ZrAgAl (space group Cmcm)
functional: DFT-LDA
electronic DOS in a window of about ±0.2 eV centered on the Fermi energy: 0.471 states/eV per atom

RuIrO4 (space group I41md), (1 1 0) surface, 4.5 Å film
functional: r²SCAN+rVV10
electronic DOS in a window of about ±0.2 eV centered on the Fermi energy: 0.789 states/eV per atom

SrCaAg (space group C2/m), (1 1 0) surface, 8.1 Å film
functional: HISS
electronic DOS in a window of about ±0.2 eV centered on the Fermi energy: 0.622 states/eV per atom

Hf2B3 (space group Cmcm), (1 0 0) surface, 5.2 Å film
functional: HSE06 hybrid DFT
electronic DOS in a window of about ±0.2 eV centered on the Fermi energy: 0.398 states/eV per atom

Pt5In (space group Cmmm), (0 1 0) surface, 6.0 Å film
functional: r2SCAN meta-GGA
remark: doubtful
electronic DOS in a window of about ±0.2 eV centered on the Fermi energy: 0.811 states/eV per atom

NbPd (space group P4/mmm)
functional: DFT-LDA
electronic DOS in a window of about ±0.2 eV centered on the Fermi energy: 0.814 states/eV per atom
avg. Fermi velocity vF: 5.013 10⁵ m/s

Y2Rh2Zn (space group C2/c)
functional: WC
electronic DOS in a window of about ±0.2 eV centered on the Fermi energy: 0.529 states/eV per atom

BaPt2Al2 (space group P4/nmm), (1 0 0) surface, 11.1 Å film
functional: HSE06 hybrid DFT
electronic DOS in a window of about ±0.2 eV centered on the Fermi energy: 0.418 states/eV per atom

TaV2Ru (space group F-43m), (1 1 0) surface, 6.5 Å film
functional: HSE06 hybrid DFT
electronic DOS in a window of about ±0.2 eV centered on the Fermi energy: 0.631 states/eV per atom

YTi2Ir2, (100) film, about 8 Å thick (on the ordered crystal's own axes), with Co for the outermost Ir
functional: HSE06 hybrid DFT
electronic DOS in a window of about ±0.2 eV centered on the Fermi energy: 0.734 states/eV per atom

Ba2Zn (space group I4/mcm), (101) surface, 5.5 Å film
functional: DFT-LDA
electronic DOS in a window of about ±0.2 eV centered on the Fermi energy: 1.345 states/eV per atom

ThIrBi, (110) film, about 7 Å thick, with Sc for the outermost Th
functional: r2SCAN meta-GGA
electronic DOS in a window of about ±0.2 eV centered on the Fermi energy: 0.866 states/eV per atom

CaFeNiAs2 (space group I-4m2)
functional: OFR2
remark: not the ground state
electronic DOS in a window of about ±0.2 eV centered on the Fermi energy: 0.557 states/eV per atom
spin polarization P close to the Fermi level: -2.03 %
maximum atom-resolved spin moment: 1.996 μB

Yb3AuIn3Ge2 (space group P-62m), (10-10) surface, 18.9 Å film
functional: DFT (PBEsol)
electronic DOS in a window of about ±0.2 eV centered on the Fermi energy: 2.721 states/eV per atom

VPd3 (space group P63/mmc), (0001) surface, 8.8 Å film
functional: WC
electronic DOS in a window of about ±0.2 eV centered on the Fermi energy: 0.847 states/eV per atom
spin polarization P close to the Fermi level: 58.98 %
maximum atom-resolved spin moment: 1.508 μB

Ca2Pd3 (space group P4/mbm), (100) surface, 7.0 Å film
functional: HSE06 hybrid DFT
electronic DOS in a window of about ±0.2 eV centered on the Fermi energy: 0.292 states/eV per atom